DFT results

a 5-layer stack of WSe2 in AbA CaC AcA CaC AbA stacking, sites lettered from the bottom, anions in capitals
functional: optB86b-vdW
remark: not checked against measurements; sensitive to the choice of valence shells
layer-layer binding energy per vdW interface: 25.12 meV/Å²